Simulation summary

Q: What does MACE-MPA-0 (machine-learned potential) give for NaCuInS3 (Imm2)?
A: The E_form is -0.4 eV per atom.

Q: What does DFT (PBEsol) give for Hf3Fe6Sn2C (P-3m1)?
A: The E_form is 0.1 eV per atom.